DFT results

At the PBEsol on HSE06 geometries level, a defect pair of a vanadium-for-Si substitution and a Sc-for-Si substitution in 4H-silicon carbide (4H polytype, charge -1, spin 1/2, on the quasi-cubic site of Si and the quasi-cubic site of Si, about C1 symmetry, nucleus: Si with 4 C at 1.83 to 1.90 Å, 3.15 Å from the atom with the most spin) (remark: the isotropic part lacks core polarization) shows an isotropic ²⁹Si hyperfine parameter A_iso of -40.9 MHz and a b(²⁹Si) (A∥ = a + 2b) of -1.47 MHz. At the PBEsol on HSE06 geometries level, a defect pair of interstitial Na and Zn on a lattice site (Na_i–Zn_Si) in diamond cubic silicon (charge 0, spin 1/2, about Cs symmetry, nucleus: Si with 4 Si at 2.35 to 2.36 Å, 6.05 Å from the atom with the most spin, mean of 2 alike) (remark: probably depends on the cell's size; the isotropic part lacks core polarization) shows an isotropic ²⁹Si hyperfine parameter A_iso of -5.50 MHz and a b(²⁹Si) (A∥ = a + 2b) of -3.28 MHz.